DFT-r2SCAN predicts that IrNiSr (Imma) has a bulk modulus of 122 GPa. MACE-MPA-0 (machine-learned potential) gives GaSc (Pnma) (in the unit cell of ScSi) a bulk modulus of 123 GPa. PET-MAD-S 1.6 (machine-learned potential) predicts that Ga2AlP2As (Pmm2) has a bulk modulus of 73 GPa. DFT-PBEsol predicts that Rb3TcH6 (Fm-3m) has a bulk modulus of 23 GPa. PET-OMat-S (machine-learned potential) predicts that AsB3InP3 (Cm) has a bulk modulus of 103 GPa. MACE-MPA-0 (machine-learned potential) gives CsMgP (P4/nmm) a bulk modulus of 24 GPa. MACE-MPA-0 (machine-learned potential) predicts that Cu2CaSiS3Se (Cm) has a bulk modulus of 60 GPa. DFT-HSE06 predicts that Ag3PdSr4 (R-3m) has a bulk modulus of 28 GPa.